Simulation summary

DFT-HSE06 predicts that cubic AlFe2Mn (Fm-3m, #225) (remark: not the ground state; doubtful) has a formation energy of 0.12 eV/atom.
DFT-PBEsol predicts that trigonal In3Fe2 (P-3m1, #164) has a formation energy of 0.13 eV/atom.
rVV10 gives trigonal ordered ZrSSe0.5Te0.5 (P3m1, #156) a formation energy of -1.38 eV/atom.
r2SCAN+SOC gives PtPdIn (C2/m) a formation energy of -0.50 eV/atom.
DFT-HSE06 gives rhombohedral ordered CaHg0.5Zn0.5Te2 (R3m, #160) a formation energy of -0.96 eV/atom.
DFT-r2SCAN gives hexagonal TiVWC3 (P-6, #174) a formation energy of -0.19 eV/atom.
rSCAN predicts that monoclinic ordered Cd0.75Hg0.25SbAs0.5P0.5 (Cm, #8) (remark: doubtful: it includes the strain energy of another functional's geometry) has a formation energy of 0.14 eV/atom.
DFT-PBEsol predicts that In2PAs (R-3m) has a formation energy of -0.07 eV/atom.
DFT-HSE06 gives monoclinic ordered Cd0.75Zn0.25Se0.75Te0.25 (Cm, #8) a formation energy of -0.72 eV/atom.
DFT-r2SCAN predicts that Sr2Y3ScO8 (Pmn21) has a formation energy of -3.63 eV/atom.
r2SCAN+D3(BJ) predicts that triclinic ordered In0.25Ga0.75TeI (P1, #1) has a formation energy of -0.60 eV/atom.
PET-MAD-S 1.6 (machine-learned potential) predicts that PtPd2In3 (P4/mmm) has a formation energy of -0.53 eV/atom.
DFT-r2SCAN gives rhombohedral BaGeF6 (R-3m, #166) a formation energy of -3.38 eV/atom.
r2SCAN+SOC gives SrAlZn2Ga (Imm2) a formation energy of -0.38 eV/atom.
rVV10 predicts that Hf3S3Se2Te (R3) has a formation energy of -1.39 eV/atom.
DFT (LDA) predicts that monoclinic PdLiKO2 (C2/m, #12) (remark: doubtful: it includes the strain energy of another functional's geometry) has a formation energy of -1.28 eV/atom.
DFT-r2SCAN predicts that rhombohedral InAu2Sr (R-3m, #166) has a formation energy of -0.64 eV/atom.
DFT-r2SCAN predicts that monoclinic ordered In2S2Te0.5Se0.5 (C2/m, #12) has a formation energy of -0.59 eV/atom.
SevenNet-l3i5 (machine-learned potential) predicts that tetragonal BeMnGeSiAs4 (I-4, #82) has a formation energy of -0.08 eV/atom.
DFT-r2SCAN predicts that Co4P4Se3S (R3) has a formation energy of -0.48 eV/atom.
RPA@r2SCAN gives trigonal IrSrNaH6 (P3m1, #156) a formation energy of -0.48 eV/atom.
DFT-PBEsol predicts that trigonal ZnAs2 (P-3m1, #164) has a formation energy of 0.09 eV/atom. When ZnAs2 (P21/c) is measured, the formation enthalpy is -7.6 kcal/mol (298 K).
DFT-PBEsol gives orthorhombic AlZn2Ag (Pmmn, #59) a formation energy of -0.03 eV/atom.
DFT-r2SCAN predicts that ScBiAl2O6 (R3) has a formation energy of -2.90 eV/atom.
DFT-PBEsol gives orthorhombic BaSeI (Immm, #71) a formation energy of -1.71 eV/atom.
DFT-PBEsol gives Cd6S5Te (P3m1) a formation energy of -0.58 eV/atom.
DFT-HSE06 predicts that tetragonal Lu2MgSiO6 (I4/m, #87) has a formation energy of -3.21 eV/atom.
DFT-PBEsol predicts that orthorhombic ordered Cs0.5Rb0.5Li2As0.5P0.5 (Pmm2, #25) has a formation energy of -0.55 eV/atom.
RPA@r2SCAN predicts that orthorhombic NbInO4 (Cmmm, #65) has a formation energy of -2.38 eV/atom.
DFT-HSE06 predicts that Cd3Ga3Sb3SeS2 (Cm) has a formation energy of -0.50 eV/atom.
DFT-r2SCAN gives Ta2CoP (Amm2) a formation energy of -0.60 eV/atom.
DFT-r2SCAN gives Cu2GeS2Se (Imm2) a formation energy of -0.40 eV/atom.